Compound, System, Method, Remark, Ga 2p core-level binding energy shift relative to the Ga average in the defect-free film [eV]
amorphous In-Ga mixed oxide with a molar In-to-Ga ratio of 1:5, "Ga atom (neighbours O at 1.88, 1.91, 1.94, 1.95 and 2.04 Å; nearest metal Ga at 3.13 Å), defect-free, quenched sample 3", LAK ΔSCF on r2SCAN geometries, not checked against measurements; a learned potential made the glass, -0.01